[r2SCAN+rVV10] isolated slab with 6 metal-atom layers built from bulk P21/c Hf0.5Zr0.5O2 in the (001) orientation, Hf and Zr in alternate planes, 2×1 cell, bare, doped with 1 Ti for Hf per 53 Å² cell, dopants in the outermost cation layer at the face with the lower vacuum level before doping (remark: not checked against measurements; includes a lasting rearrangement of the host): mean effective coordination number of Ti = 3.9, mean bond length of Ti = 1.823 Å, mean Bader charge of Ti = 2.20 e, mean change in the bond vectors far from the dopants = 0.01 Å